First-principles data

r2SCAN gives a neutral Nb interstitial in LaNbSi3 in P63/mmc (30-atom cell, from the pure elements) an E_f of 4.2 eV.